Computed values

According to r²SCAN+rVV10, ZrSr2Se4 in Pbam has an effective electron mass in the c direction of 0.30 mₑ, an electron mass parallel to the a-axis of 2.2 mₑ and a me* along b of 7.0 mₑ.